Simulation summary

| compound | symmetry | case | method | remark | result |
|---|---|---|---|---|---|
| MoFe4Pt | No. 216 | - | AM05 | doubtful | density of states within about 0.4 eV of the Fermi level 0.870 states/eV per atom; spin polarisation near the Fermi level -9.03 %; largest spin moment on one atom 1.837 μB |
| germanium carbide | No. 187 | - | r²SCAN | - | lattice constant a 3.218 Å; lattice constant c 10.81 Å; density 5.796 g/cm³; mean distance to the nearest neighbour 1.883 Å; shortest distance between two atoms 1.611 Å |
| CoPtAl6 | No. 8 | - | rMGGAC | - | magnetic moment 0.19 μB per atom |
| Y2NiIn | - | (110) film, about 7 Å thick (on the ordered crystal's own axes) | rMS-RPBEl | - | work function 3.24 eV |
| Mg5Sb | Cmmm | - | GGA-PBEsol | - | density of states within about 0.2 eV of the Fermi level 0.411 states/eV per atom |
| CdZn2S2Te | No. 156 | - | r²SCAN+D3(BJ) | - | hole mass (harmonic mean over directions) 0.286 m_e |
| HfSnPtSe6 | No. 146 | nanosheet, number of layers: 3 | HISS | - | calculated band gap 1.80 eV |
| Nb4AlB | P4/mcc | (101) surface, 5.8 Å film | GGA-PBEsol | - | work function 3.88 eV |
| In2Al3N5 | No. 5 | zinc at the aluminum position (site 1 of 2), 1 of 9 replaced | r²SCAN | - | net spin moment of the cell 1 μB; largest spin moment on one atom 0.195 μB |
| Ni8SnAs2 | No. 2 | - | r²SCAN+rVV10 | doubtful: it includes the strain energy of another functional's geometry | formation energy -0.18 eV per atom |
| WMoSi2C4(11-20) surface | No. 156 | d_slab = 4.6 Å | GGA-PBEsol | - | ionization energy 4.89 eV |
| NbW2MoSe8 | Cm | - | rVV10 | - | density of states within about 0.4 eV of the Fermi level 0.319 states/eV per atom |
| GaAl2PSb2 | No. 44 | - | vdW-DF-cx | - | hole mass (harmonic mean over directions) 0.162 m_e |
| InSiTe3 | - | neutral In-on-Si antisite in a sheet, 30-atom cell | r²SCAN | - | work function 5.49 eV |
| Lu2Sc2InN5 | C2 | - | GGA-PBEsol | - | volume 12.3 Å³ per atom |
| MgBeSn2As4 | No. 82 | - | mBEEF | - | hole mass (harmonic mean over directions) 0.182 m_e |